Simulation summary

Crystal	Space group	Functional	Result
tetragonal ZnThB2O6	P-421m	LDA	density ρ 5.77 g/cc
orthorhombic Li2KF3	Immm	r²SCAN	density ρ 2.68 g/cc; energy above the convex hull of competing phases 10 meV atom⁻¹; cohesive energy of the solid 4.19 eV atom⁻¹
rhombohedral MoSr3ON3F	R3m	r²SCAN	density ρ 4.98 g/cc; energy above the convex hull of competing phases 103 meV atom⁻¹; cohesive energy of the solid 5.09 eV atom⁻¹